{"compound": "SiO2/Si0.75Ge0.25(001) interface with the Si0.75Ge0.25 strained to Si", "system": "Si dangling bond (backed by two Si and one Ge, a model of the Pb1 centre) with N in place of the Si near the interface, 1.0 Å from interface 1 on the Si0.75Ge0.25 side", "method": "HISS", "remark": "one site in one model; shallow levels aren't counted", "charge state stable throughout the band gap of Si0.75Ge0.25 [e]": 0.00}